DFT results

[r2SCAN+rVV10] hydroxylated monoclinic ZrO2(-111), with 4.5 bridging OH per nm², carrying the product of O-H* + MoOCl4 → O-MoOCl3* + HCl, reaction MoOCl3* + H2 → MoHOCl2* + HCl, 1.33 nm² cell: H-Cl distance at the transition state (a bond that the reaction forms) = 1.40 Å, Mo-H distance at the transition state (a bond that the reaction forms) = 1.77 Å, H-H distance at the transition state (a bond that the reaction breaks) = 1.17 Å, Mo-Cl distance at the transition state (a bond that the reaction breaks) = 2.94 Å, lower bound on the transition state's imaginary frequency = 66 cm-1, zero-point correction to the transition-state energy (relative to the separated reactants) = 0.10 eV
[r2SCAN+rVV10] disordered RuO2 layer on Ru(0001), with 3.8 OH per nm² (a model of ruthenium's native oxide), reaction O-H* + HfCp2Cl2 → O-Hf(C5H5)2Cl* + HCl (HfCp2Cl2 = dichlorobis(cyclopentadienyl)hafnium), 1.57 nm² periodic slab model (remark: one patch of a glass that a learned potential made): H-Cl distance at the transition state (a bond that the reaction forms) = 1.46 Å, Hf-O distance at the transition state (a bond that the reaction forms) = 1.99 Å, O-H distance at the transition state (a bond that the reaction breaks) = 1.37 Å, Hf-Cl distance at the transition state (a bond that the reaction breaks) = 3.51 Å, lower bound on the transition state's imaginary frequency = 436 cm-1, zero-point correction to the transition-state energy (relative to the separated reactants) = -0.15 eV
[r2SCAN+rVV10] Si0.5Ge0.5(100), with OH on each dimer's Si and H on its Ge, on alternate sides of the row, reaction O-H* + MoCl5 → O-MoCl4* + HCl, 1.22 nm² cell (remark: one random arrangement of the alloy): H-Cl distance at the transition state (a bond that the reaction forms) = 1.43 Å, Mo-O distance at the transition state (a bond that the reaction forms) = 2.03 Å, O-H distance at the transition state (a bond that the reaction breaks) = 1.41 Å, Mo-Cl distance at the transition state (a bond that the reaction breaks) = 2.59 Å, lower bound on the transition state's imaginary frequency = 435 cm-1, zero-point correction to the transition-state energy (relative to the separated reactants) = -0.11 eV